## AlN in P6_3mc, ordered alloy with Si on 1 of 8 N sites, wurtzite structure, neutral Al8N7Si cell of symmetry P3m1, in tension along [0001], other stresses relaxed
r²SCAN results
remark: on a k-mesh that may miss the band edges
calculated band gap (from the highest filled to the lowest empty level, so zero if the guest adds carriers, at 10.6% tensile strain): 0.00 eV
calculated band gap (from the highest filled to the lowest empty level, so zero if the guest adds carriers, at 11.2% tensile strain): 0.00 eV